First-principles data

Compound  Space group  System  Functional  Density of electronic states g(E) within roughly 0.4 eV on either side of the Fermi level [states/eV per atom]
Zr$_2$Si  I4/mcm  scandium substitutional on zirconium, 1 in 16  LDA  0.631
ordered Hf$_{0.5}$Ti$_{0.5}$Si$_2$  Amm2  neutral hafnium vacancy, 30-atom cell  PBEsol  0.263
PtTe  R$\bar{3}$m  antimony substitutional on tellurium, 25% Sb  optB88-vdW  0.492
ordered VMo$_4$Ge$_{1.5}$Si$_{1.5}$  C2  neutral molybdenum vacancy (9-fold site), 32-atom cell  PBE  0.686